crystal & case & theory & mean bond length from Zr to the ligand's carboxyl O [Å] & mean bond length from Zr to the ligand's amine N [Å] & mean bond length from Zr to hydroxide [Å] & mean bond length from Zr to water [Å] & number of hydrogen bonds donated to the outer waters & number of hydrogen bonds accepted from the outer waters \\
\hline
[Zr(C$_3$H$_6$NO$_3$)(OH)$_3$(H$_2$O)$_2$]⁰(aq) & capped octahedral, singlet, ligand bound by 1 amine N and 1 carboxyl O, protonated at alcohol O; ligand, in any protonation state: L-serinate & B3LYP-D4/C-PCM with 12 explicit outer waters & 2.197 & 2.399 & 2.059 & 2.350 & 7 & 6 \\